TaNbCrFe (P4mm) by r2SCAN meta-GGA (remark: metallic, and in good metals electrons carry most of the heat) => B/G ratio 2.66, longitudinal elastic wave velocity (v_l) 5.19 km/s, transverse speed of sound 2.60 km/s, average sound velocity 2.92 km/s, θ_Debye 355 K, minimum lattice thermal conductivity κ_min 0.97 W/(m·K)
Mo3Cr3Ga2 (#155) by r2SCAN meta-GGA (remark: metallic, and in good metals electrons carry most of the heat) => B/G ratio 1.46, longitudinal elastic wave velocity (v_l) 5.99 km/s, transverse speed of sound 3.58 km/s, average sound velocity 3.96 km/s, θ_Debye 492 K, minimum lattice thermal conductivity κ_min 1.3 W/(m·K)
Al2Si2O7 (#12) by r2SCAN meta-GGA => B/G ratio 2.57, longitudinal elastic wave velocity (v_l) 9.29 km/s, transverse speed of sound 4.71 km/s, average sound velocity 5.27 km/s, θ_Debye 734 K, minimum lattice thermal conductivity κ_min 2.3 W/(m·K)
Sc8Ge3Se4S (#166) by r2SCAN meta-GGA (remark: metallic, and in good metals electrons carry most of the heat) => B/G ratio 1.47, longitudinal elastic wave velocity (v_l) 5.84 km/s, transverse speed of sound 3.49 km/s, average sound velocity 3.86 km/s, θ_Debye 420 K, minimum lattice thermal conductivity κ_min 0.95 W/(m·K)
ZnPtF6 (#148) by r2SCAN meta-GGA => B/G ratio 1.55, longitudinal elastic wave velocity (v_l) 3.51 km/s, transverse speed of sound 2.07 km/s, average sound velocity 2.29 km/s, θ_Debye 295 K, minimum lattice thermal conductivity κ_min 0.80 W/(m·K)
Ba2BiInS5 (#36) by r2SCAN+rVV10 => B/G ratio 1.97, longitudinal elastic wave velocity (v_l) 3.87 km/s, transverse speed of sound 2.13 km/s, average sound velocity 2.37 km/s, θ_Debye 235 K, minimum lattice thermal conductivity κ_min 0.50 W/(m·K)
Sc5MgGa3 (#193) by r2SCAN meta-GGA (remark: metallic, and in good metals electrons carry most of the heat) => B/G ratio 1.45, longitudinal elastic wave velocity (v_l) 5.84 km/s, transverse speed of sound 3.50 km/s, average sound velocity 3.87 km/s, θ_Debye 425 K, minimum lattice thermal conductivity κ_min 0.97 W/(m·K)
La2Pt3ZnAl4 (#115) by r2SCAN meta-GGA (remark: metallic, and in good metals electrons carry most of the heat) => B/G ratio 4.55, longitudinal elastic wave velocity (v_l) 4.10 km/s, transverse speed of sound 1.69 km/s, average sound velocity 1.91 km/s, θ_Debye 211 K, minimum lattice thermal conductivity κ_min 0.57 W/(m·K)